| compound | symmetry | system | method | remark | result |
|---|---|---|---|---|---|
| LaCuSi3 | I4mm, #107 | - | HSE12s | - | lowest zone-centre optic mode frequency (negative when imaginary) 112.1 cm-1 |
| Cd3In2GaP3Se3 | Cm, #8 | pressurized to 1 GPa | HSE06 | - | distance from Cd to its farthest first-shell neighbor 2.653 Å; volumetric change -1.566 % |
| Ti2InO | P6_3/mmc, #194 | - | PBEsol | - | mean density of states in a window of roughly ±0.2 eV centred on E_F 0.778 states/eV per atom; isotropic shear modulus μ (Hill approximation) 66.98 GPa; Young's modulus (Voigt–Reuss–Hill average) 173.7 GPa; elastic tensor component C11 207.1 GPa; elastic tensor component C12 79.67 GPa; elastic tensor component C13 122.9 GPa |
| Mg5ZnSe6 | Cm, #8 | - | r²SCAN | - | enthalpy of formation -1.36 eV/atom |
| ordered IrPTe0.75S0.25 | R3, #146 | +3% biaxial strain parallel to (0001) | MACE-MPA-0 (machine-learned potential) | without LO-TO splitting | highest phonon wavenumber at q = 0 (without LO–TO splitting) 350 cm-1 |
| Sr4GeS5 | I4, #79 | pressurized to 1 GPa | HSE12s | without LO-TO splitting | highest phonon wavenumber at q = 0 (without LO–TO splitting) 282 cm-1 |
| SrCaNCl | P6_3mc, #186 | - | r²SCAN | - | lowest zone-centre optic mode frequency (negative when imaginary) 50.83 cm-1; average high-frequency dielectric constant 4.290; polarization-averaged long-wavelength refractive index 2.071; birefringence Δn (n_e − n_o) -0.093 |
| CuCdAlSe3 | Cm, #8 | - | LDA | - | V/N 22.8 Å3/atom |